At the optB88-vdW//rev-vdW-DF2 level, Rh(C2H4)(CO)2 adsorbed on Rh(111) (remark: the same calculation in rev-vdW-DF2 missed its lab check) shows a formation energy referenced to solid Rh and gas-phase CH<sub>4</sub>, H<sub>2</sub>O and H<sub>2</sub> of 3.28 eV.
According to DD-PBE0, O interstitial in low-density amorphous InGaZnO<sub>4</sub> (5.53 g/cm³) (at a site where it rests at charge 0 as a peroxide ion, with O bonded to Zn at 2.00 Å, In at 2.12 Å, Zn at 2.35 Å, In at 2.64 Å, and O bonded to In at 2.09 Å, Fermi level at the conduction band minimum, against ½O2) (remark: a learned potential made the glass; not checked against measurements, and a related check on crystals missed; one site in one model) has a formation energy in charge state 0 of 1.10 eV and a formation energy in charge state -2 of -2.92 eV.
At the optB88-vdW//rev-vdW-DF2 level, adsorbed BN on Mo(110) (remark: the same calculation in rev-vdW-DF2 missed its lab check) shows an E<sub>form</sub> (ref. BH<sub>3</sub>(g), NH<sub>3</sub>(g), H<sub>2</sub>(g)) of -2.34 eV.
According to RPBE//rev-vdW-DF2, Ru(C2H4)Cp(CO)2 adsorbed on Ru(10-11) (remark: the same calculation in rev-vdW-DF2 missed its lab check; a ligand is bound by another atom than usual; some starts fell apart, so it may be short-lived) has a formation energy referenced to solid Ru and gas-phase CH<sub>4</sub>, H<sub>2</sub>O and H<sub>2</sub> of 10.31 eV.
According to r2SCAN meta-GGA, a peroxide-type STH defect (q = +2) in a-InGaZnO (In/Ga/Zn = 2/3/1) (on atoms within a few Å of an O site at the top of the valence band, originally bonded to Ga at 1.89 Å, Zn at 2.12 Å, In at 2.24 Å, In at 2.33 Å, Fermi level at the conduction band minimum, against the perfect film) (remark: a learned potential made the glass; not checked against measurements, and a related check on crystals missed; one site in one model; the holes would rather be in the valence band) has a formation energy in charge state +2 of 3.64 eV.
According to HSE06 hybrid DFT, interstitial H in amorphous In-Ga-Zn-O with an In:Ga:Zn atomic ratio of 10:1:1 (mean over 6 sites with 2 In + 1 Zn around the hydroxyl's O, Fermi level at the conduction band minimum, against ½H2) (remark: a learned potential made the glass; not checked against measurements) has a formation energy in charge state +1 of -1.23 eV.
According to optB88-vdW//rev-vdW-DF2, the Ir(CH<sub>3</sub>C(O)CC(CH<sub>3</sub>)O) fragment adsorbed on the (211) surface of iridium (remark: the same calculation in rev-vdW-DF2 missed its lab check) has a formation energy referenced to solid Ir and gas-phase CH<sub>4</sub>, H<sub>2</sub>O and H<sub>2</sub> of 4.23 eV.
At the rev-vdW-DF2 level, HCO adsorbed on Ni(111) (remark: this method missed its lab check) shows an E<sub>form</sub> (ref. CH<sub>4</sub>(g), H<sub>2</sub>O(g), H<sub>2</sub>(g)) of 1.47 eV.
At the rev-vdW-DF2 level, SiClF<sub>2</sub>/CoSi(100) with mixed Co/Si termination (remark: this method missed its lab check) shows a formation energy with HF(g), SiH<sub>4</sub>(g), HCl(g) and H<sub>2</sub>(g) as reference species of -4.60 eV.